amorphous In-Ga-O with In:Ga = 2:1, O atom (bonded to 4 In; 2.80 Å from the defect) at interstitial H (charge +1; as a hydroxyl; nearest metals In at 2.5 Å, In at 2.6 Å, In at 2.7 Å, In at 2.7 Å and Ga at 3.2 Å)
functional: LAK on r²SCAN geometries
remark: such values missed their lab check; a learned potential made the glass
¹⁷O quadrupolar coupling constant C_Q: 1.83 MHz

amorphous In-Ga-Zn oxide (In:Ga:Zn = 1:3:6), O atom (bonded to 1 In, 2 Ga and 1 Zn; 2.73 Å from the defect) at an O vacancy (charge +2; the missing O was bonded to 1 Ga and 2 Zn; nearest metals Zn at 2.3 Å, Zn at 2.4 Å, Ga at 2.5 Å, Zn at 2.9 Å and Ga at 3.0 Å)
functional: HSE06 on r²SCAN geometries
remark: such values missed their lab check; a learned potential made the glass
¹⁷O quadrupolar coupling constant C_Q: 1.88 MHz

Ga2O3 in the amorphous state, O atom (neighbours Ga at 1.76 Å (which has 4 O), Ga at 1.90 Å (4 O), Ga at 2.05 Å (6 O); 3.6 Å from the defect) at an O vacancy with one H 2.3 Å away (charge -1; as H on metal; the missing O was bonded to 3 Ga; the metals nearest to the vacant site are Ga at 1.0 Å, Ga at 1.7 Å, Ga at 3.0 Å, Ga at 3.5 Å and Ga at 3.6 Å)
functional: LAK on r²SCAN geometries
remark: such values missed their lab check; a learned potential made the glass; metals trap two of the electrons; includes a lasting rearrangement of the glass
¹⁷O quadrupolar coupling constant C_Q: 5.30 MHz
quadrupolar asymmetry parameter ηQ: 0.62

amorphous In-Ga-Zn oxide (In:Ga:Zn = 3:1:1), O atom (bonded to 3 In; 3.10 Å from the defect) at an O vacancy (charge +2; the missing O was bonded to 2 In and 2 Zn; nearest metals Zn at 2.2 Å, In at 2.5 Å, Zn at 2.6 Å, In at 2.7 Å and Zn at 3.6 Å)
functional: HSE06 on r²SCAN geometries
remark: such values missed their lab check; a learned potential made the glass
¹⁷O quadrupolar coupling constant C_Q: 5.76 MHz

amorphous In-Zn oxide (In:Zn = 5:1), O atom (bonded to 2 In and 2 Zn at 1.93 to 2.49 Å), defect-free, quenched sample 7
functional: DFT (r2SCAN)
remark: such values missed their lab check; a learned potential made the glass
¹⁷O quadrupolar coupling constant C_Q: -2.90 MHz
quadrupolar asymmetry parameter ηQ: 0.64

amorphous In-Zn-O with In:Zn = 1:3, O atom (bonded to 3 In and 1 Zn; 3.12 Å from the defect) at an O vacancy (charge 0; the missing O was bonded to 2 In and 2 Zn; nearest metals In at 1.5 Å, In at 2.0 Å, Zn at 2.5 Å, Zn at 2.9 Å and Zn at 3.0 Å)
functional: HSE06 on r²SCAN geometries
remark: such values missed their lab check; a learned potential made the glass; includes a lasting rearrangement of the glass
¹⁷O quadrupolar coupling constant C_Q: 2.39 MHz

amorphous 3:2:1 indium-gallium-zinc oxide, O atom (of a hydroxyl; neighbours Ga at 2.04 Å (which has 5 O), In at 2.19 Å (6 O), In at 2.27 Å (4 O); H at 0.983 Å; 0.98 Å from the defect) at interstitial H (charge -1; as a hydroxyl; nearest metals Ga at 2.5 Å, Ga at 2.6 Å, Ga at 2.6 Å, In at 2.8 Å and In at 2.8 Å)
functional: DFT (r2SCAN)
remark: such values missed their lab check; a learned potential made the glass; it may ionize in a larger cell; metals trap two of the electrons, and in HSE06 such forms are almost never as stable as charge +1; includes a lasting rearrangement of the glass
¹⁷O quadrupolar coupling constant C_Q: -5.06 MHz
quadrupolar asymmetry parameter ηQ: 0.39

amorphous In-Zn-O with In:Zn = 1:1, O atom (bonded to 3 In; to 3 In and 1 Zn without the defect; 2.33 Å from the defect) at an O vacancy (charge +2; the missing O was bonded to 4 In; nearest metals In at 1.7 Å, In at 2.5 Å, In at 2.7 Å, In at 2.7 Å and Zn at 3.5 Å)
functional: DFT (r2SCAN)
remark: such values missed their lab check; a learned potential made the glass; the structure isn't a minimum in HSE06
¹⁷O quadrupolar coupling constant C_Q: 5.80 MHz
quadrupolar asymmetry parameter ηQ: 0.35

amorphous In-Zn oxide (In:Zn = 1:2), O atom (bonded to 2 In and 2 Zn; 2.57 Å from the defect) at interstitial H (charge -1; as a hydroxyl; nearest metals Zn at 2.5 Å, Zn at 2.6 Å, Zn at 2.6 Å, In at 2.7 Å and In at 2.7 Å)
functional: HSE06 on r²SCAN geometries
remark: such values missed their lab check; a learned potential made the glass; it may ionize in a larger cell; metals trap two of the electrons, and in HSE06 such forms are almost never as stable as charge +1; includes a lasting rearrangement of the glass
¹⁷O quadrupolar coupling constant C_Q: -2.59 MHz

a-InGaZnO4 at a low density of 4.75 g/cm³, O atom (bonded to 2 In, 1 Ga and 1 Zn; 3.10 Å from the defect) at an O vacancy with one H 4.1 Å away (charge +1; as H on metal; the missing O was bonded to 2 Ga and 1 Zn; the metals nearest to the vacant site are Zn at 2.0 Å, Ga at 2.5 Å, Ga at 3.3 Å, In at 3.6 Å and In at 3.7 Å)
functional: LAK on r²SCAN geometries
remark: such values missed their lab check; a learned potential made the glass; includes a lasting rearrangement of the glass; the sign means little, as η is near 1
¹⁷O quadrupolar coupling constant C_Q: 3.04 MHz

amorphous Ga-Zn oxide (Ga:Zn = 2:1), O atom (bonded to 3 Ga; 3.43 Å from the defect) at an O vacancy (charge +2; the missing O was bonded to 3 Ga; nearest metals Ga at 2.5 Å, Ga at 3.3 Å, Zn at 3.3 Å, Zn at 3.4 Å and Ga at 3.5 Å)
functional: LAK on r²SCAN geometries
remark: such values missed their lab check; a learned potential made the glass; includes a lasting rearrangement of the glass
¹⁷O quadrupolar coupling constant C_Q: 6.49 MHz

amorphous In-Ga-O with In:Ga = 3:1, O atom (bonded to 2 In and 1 Ga; 2.08 Å from the defect) at an O vacancy (charge 0; the missing O was bonded to 2 In and 2 Ga; nearest metals Ga at 1.7 Å, In at 2.3 Å, Ga at 2.4 Å, In at 2.5 Å and Ga at 3.5 Å)
functional: HSE06 on r²SCAN geometries
remark: such values missed their lab check; a learned potential made the glass; the structure isn't a minimum in HSE06; it may ionize in a larger cell
¹⁷O quadrupolar coupling constant C_Q: 6.80 MHz

amorphous In-Ga-O with In:Ga = 1:2, O atom (bonded to 3 Ga; 2.89 Å from the defect) at an O vacancy holding one H (charge -1; as H on metal; the missing O was bonded to 3 Ga; nearest metals Ga at 1.9 Å, Ga at 2.1 Å, Ga at 2.4 Å, Ga at 2.7 Å and Ga at 3.4 Å)
functional: HSE06 on r²SCAN geometries
remark: such values missed their lab check; a learned potential made the glass; it may ionize in a larger cell; metals trap two of the electrons, and in HSE06 such forms are almost never as stable as charge +1
¹⁷O quadrupolar coupling constant C_Q: 5.75 MHz

amorphous Ga-Zn-O with Ga:Zn = 5:1, O atom (bonded to 2 Ga and 1 Zn at 1.80 to 2.06 Å), defect-free, quenched sample 4
functional: HSE06 on r²SCAN geometries
remark: such values missed their lab check; a learned potential made the glass
¹⁷O quadrupolar coupling constant C_Q: 4.83 MHz

In2O3 in the amorphous state, O atom (bonded to 4 In at 2.08 to 2.28 Å) (the higher in coupling of 2 such), defect-free, quenched sample 7
functional: DFT (r2SCAN)
remark: such values missed their lab check; a learned potential made the glass
¹⁷O quadrupolar coupling constant C_Q: -2.11 MHz
quadrupolar asymmetry parameter ηQ: 0.29

amorphous In-Zn oxide (In:Zn = 2:1), O atom (bonded to 2 In and 1 Zn; 1.77 Å from the defect) at interstitial H (charge -1; as a hydroxyl; nearest metals In at 2.6 Å, In at 2.8 Å, In at 2.8 Å, In at 2.8 Å and In at 3.2 Å)
functional: HSE06 on r²SCAN geometries
remark: such values missed their lab check; a learned potential made the glass; it may ionize in a larger cell; metals trap two of the electrons, and in HSE06 such forms are almost never as stable as charge +1; includes a lasting rearrangement of the glass
¹⁷O quadrupolar coupling constant C_Q: -3.86 MHz

amorphous 1:4:1 indium-gallium-zinc oxide, O atom (bonded to 2 Ga and 1 Zn; 3.05 Å from the defect) at interstitial H (charge -1; as a hydroxyl; nearest metals Zn at 2.3 Å, Ga at 2.3 Å, In at 2.5 Å, Ga at 2.8 Å and Ga at 3.0 Å)
functional: LAK on r²SCAN geometries
remark: such values missed their lab check; a learned potential made the glass; metals trap two of the electrons, and in HSE06 such forms are almost never as stable as charge +1
¹⁷O quadrupolar coupling constant C_Q: 4.34 MHz

amorphous In-Ga-O with In:Ga = 1:5, O atom (bonded to 2 Ga; to 1 In and 2 Ga without the defect; 2.03 Å from the defect) at an O vacancy (charge +2; the missing O was bonded to 1 In and 2 Ga; nearest metals Ga at 2.1 Å, Ga at 2.3 Å, In at 2.4 Å, Ga at 3.1 Å and Ga at 3.2 Å)
functional: LAK on r²SCAN geometries
remark: such values missed their lab check; a learned potential made the glass; includes a lasting rearrangement of the glass
¹⁷O quadrupolar coupling constant C_Q: 3.76 MHz

amorphous Ga-Zn-O with Ga:Zn = 1:5, O atom (bonded to 1 Ga and 2 Zn; 3.88 Å from the defect) at interstitial H (charge +1; as a hydroxyl; nearest metals Zn at 2.4 Å, Zn at 2.4 Å, Zn at 2.5 Å, Zn at 2.5 Å and Zn at 2.7 Å)
functional: DFT (r2SCAN)
remark: such values missed their lab check; a learned potential made the glass
¹⁷O quadrupolar coupling constant C_Q: 5.78 MHz
quadrupolar asymmetry parameter ηQ: 0.25

amorphous 1:2:1 indium-gallium-zinc oxide, O atom (bonded to 1 In, 1 Ga and 2 Zn; to 1 In, 1 Ga and 1 Zn without the defect; 3.64 Å from the defect) at an O vacancy (charge 0; the missing O was bonded to 2 In, 1 Ga and 1 Zn; nearest metals Zn at 1.7 Å, In at 2.1 Å, In at 2.1 Å, Ga at 2.5 Å and In at 3.3 Å)
functional: DFT (r2SCAN)
remark: such values missed their lab check; a learned potential made the glass
¹⁷O quadrupolar coupling constant C_Q: 1.92 MHz
quadrupolar asymmetry parameter ηQ: 0.52

amorphous 1:3:2 indium-gallium-zinc oxide, O atom (bonded to 2 Ga and 1 Zn at 1.83 to 1.96 Å), defect-free, quenched sample 8
functional: DFT (r2SCAN)
remark: such values missed their lab check; a learned potential made the glass
¹⁷O quadrupolar coupling constant C_Q: 5.94 MHz
quadrupolar asymmetry parameter ηQ: 0.40

amorphous In-Ga-Zn oxide (In:Ga:Zn = 5:1:6), O atom (bonded to 3 In and 1 Zn; 3.57 Å from the defect) at an O vacancy holding one H (charge +1; as H on metal; the missing O was bonded to 3 In and 1 Ga; nearest metals Ga at 1.7 Å, In at 2.4 Å, In at 2.4 Å, In at 2.8 Å and Zn at 3.5 Å)
functional: LAK on r²SCAN geometries
remark: such values missed their lab check; a learned potential made the glass; the sign means little, as η is near 1
¹⁷O quadrupolar coupling constant C_Q: -2.30 MHz

amorphous In-Ga-Zn oxide (In:Ga:Zn = 5:1:3), O atom (bonded to 1 Ga and 2 Zn; to 1 Ga and 3 Zn without the defect; 3.13 Å from the defect) at interstitial H (charge -1; as H on metal; nearest metals In at 1.8 Å, In at 1.9 Å, Zn at 2.8 Å, Ga at 2.9 Å and Zn at 3.2 Å)
functional: HSE06 on r²SCAN geometries
remark: such values missed their lab check; a learned potential made the glass; usually not the lowest form at this charge
¹⁷O quadrupolar coupling constant C_Q: 4.31 MHz

amorphous 4:1:1 indium-gallium-zinc oxide, O atom (bonded to 3 In and 1 Ga; 2.61 Å from the defect) at interstitial H (charge +1; as a hydroxyl; nearest metals Zn at 2.4 Å, Zn at 2.5 Å, In at 2.6 Å, Ga at 2.6 Å and Ga at 2.8 Å)
functional: LAK on r²SCAN geometries
remark: such values missed their lab check; a learned potential made the glass
¹⁷O quadrupolar coupling constant C_Q: -3.15 MHz

amorphous 2:1:2 indium-gallium-zinc oxide, O atom (bonded to 1 In, 1 Ga and 1 Zn; 3.33 Å from the defect) at interstitial H (charge -1; as H on metal; nearest metals Zn at 1.6 Å, Ga at 1.8 Å, In at 2.8 Å, In at 3.1 Å and In at 3.3 Å)
functional: DFT (r2SCAN)
remark: such values missed their lab check; a learned potential made the glass; usually not the lowest form at this charge
¹⁷O quadrupolar coupling constant C_Q: 5.54 MHz
quadrupolar asymmetry parameter ηQ: 0.52

amorphous Ga-Zn-O with Ga:Zn = 1:1, O atom (bonded to 2 Ga and 1 Zn; 3.20 Å from the defect) at an O vacancy (charge 0; the missing O was bonded to 2 Ga and 1 Zn; nearest metals Ga at 1.5 Å, Ga at 1.7 Å, Zn at 2.5 Å, Ga at 3.5 Å and Ga at 3.8 Å)
functional: LAK on r²SCAN geometries
remark: such values missed their lab check; a learned potential made the glass
¹⁷O quadrupolar coupling constant C_Q: 3.70 MHz

amorphous 3:1:2 indium-gallium-zinc oxide, O atom (bonded to 1 In, 2 Ga and 1 Zn; 3.70 Å from the defect) at interstitial H (charge -1; as a hydroxyl; nearest metals Ga at 2.4 Å, Ga at 2.5 Å, In at 2.6 Å, In at 2.7 Å and Zn at 3.2 Å)
functional: DFT (r2SCAN)
remark: such values missed their lab check; a learned potential made the glass; it may ionize in a larger cell; metals trap two of the electrons, and in HSE06 such forms are almost never as stable as charge +1
¹⁷O quadrupolar coupling constant C_Q: -2.79 MHz
quadrupolar asymmetry parameter ηQ: 0.80

amorphous 2:3:1 indium-gallium-zinc oxide, O atom (bonded to 1 In and 2 Ga; 2.71 Å from the defect) at interstitial H (charge +1; as a hydroxyl; nearest metals Ga at 2.4 Å, Ga at 2.6 Å, In at 2.7 Å, Ga at 2.8 Å and Ga at 3.0 Å)
functional: DFT (r2SCAN)
remark: such values missed their lab check; a learned potential made the glass
¹⁷O quadrupolar coupling constant C_Q: 4.03 MHz
quadrupolar asymmetry parameter ηQ: 0.54

amorphous 10:1:1 indium-gallium-zinc oxide, O atom (bonded to 3 In; 3.08 Å from the defect) at an O vacancy (charge 0; the missing O was bonded to 2 In and 1 Ga; nearest metals In at 1.7 Å, Ga at 1.8 Å, In at 2.6 Å, Zn at 3.7 Å and Ga at 3.8 Å)
functional: DFT (r2SCAN)
remark: such values missed their lab check; a learned potential made the glass
¹⁷O quadrupolar coupling constant C_Q: 5.46 MHz
quadrupolar asymmetry parameter ηQ: 0.33

amorphous In-Ga-O with In:Ga = 1:1, O atom (bonded to 3 In and 1 Ga; 3.56 Å from the defect) at an O vacancy with one H 2.4 Å away (charge -1; as H on metal; the missing O was bonded to 1 In and 2 Ga; the metals nearest to the vacant site are Ga at 1.3 Å, In at 1.9 Å, Ga at 2.2 Å, Ga at 3.6 Å and In at 3.6 Å)
functional: HSE06 on r²SCAN geometries
remark: such values missed their lab check; a learned potential made the glass; metals trap two of the electrons, and in HSE06 such forms are almost never as stable as charge +1
¹⁷O quadrupolar coupling constant C_Q: 1.92 MHz

amorphous Ga-Zn-O with Ga:Zn = 1:2, O atom (bonded to 1 Ga and 3 Zn at 1.84 to 2.07 Å), defect-free, quenched sample 7
functional: HSE06 on r²SCAN geometries
remark: such values missed their lab check; a learned potential made the glass
¹⁷O quadrupolar coupling constant C_Q: 2.84 MHz

amorphous In-Ga-Zn oxide (In:Ga:Zn = 1:1:4), O atom (bonded to 2 In and 2 Zn; 2.96 Å from the defect) at interstitial H (charge +1; as a hydroxyl; nearest metals Zn at 2.4 Å, Ga at 2.4 Å, Zn at 2.6 Å, In at 2.7 Å and Ga at 2.8 Å)
functional: LAK on r²SCAN geometries
remark: such values missed their lab check; a learned potential made the glass; includes a lasting rearrangement of the glass
¹⁷O quadrupolar coupling constant C_Q: 2.00 MHz